First-principles data

formula, space group, case, theory, result
tetragonal titanium aluminum silicide TiAl₂Si (112), "I4/mmm, No. 139", sites: 1, "RPA, on RPBE's structures", ΔE_Cl* (RPA) -1.18 eV
tetragonal intermetallic Sc₄Co₃Cu, "P4/mmm, No. 123", -, r2SCAN+rVV10, cell volume per atom 15.8 Å^3/atom
orthorhombic calcium nickel germanide Ca₄Ni₄Ge₃, "Cmcm, No. 63", -, DFT (r2SCAN), theoretical electronic band gap 0.00 eV
orthorhombic titanium zinc nitride Ti₂ZnN, "Cmcm, No. 63", -, RPBE, RPBE ΔE_ads(*H) -0.48 eV